DFT results

1. 4H-SiC, started as P63mc: r2SCAN meta-GGA calculated smallest direct gap 3.788 eV; vs experiment: SiC (3C, F-43m): smallest direct gap = 6.0 eV (298 K)
2. HfSnS3Se (P3m1, no. 156), +2.4% uniaxial strain along [1-100], other dimensions held: rev-vdW-DF2 calculated smallest direct gap 1.275 eV
3. AlAsO4 (I-4, no. 82), -3% uniaxial strain along [001]: HSE06@PBE calculated smallest direct gap 6.418 eV
4. SrZrO3 (Pm-3m), on the lattice of SrTiO3: optB86b-vdW calculated smallest direct gap 3.589 eV
5. SnO, free-standing 2D crystal, +4.8% uniaxial strain along a shortest lattice vector: HSEsol calculated smallest direct gap 4.058 eV
6. GeSi3O8 (C2/m, no. 12), +2.25% biaxial strain in the (010) plane: GW (G₀W₀@PBE) calculated smallest direct gap 5.862 eV
7. PbSnTe2 (P4/mmm, no. 123): r2SCAN meta-GGA (remark: doubtful: the gap is so narrow that the bands may be crossed or inverted) calculated smallest direct gap 0.080 eV
8. ZrO2 (P42/nmc), -4.5% biaxial strain in the (100) plane: HSE06@PBE calculated smallest direct gap 5.880 eV; vs experiment: ZrO2 (tetragonal, P42/nmc): smallest direct gap = 5.87 eV (film, nanostructure, 5 nm layers in Al2O3 nanolaminate, Al2O3 absorption subtracted, optical transmission and reflection)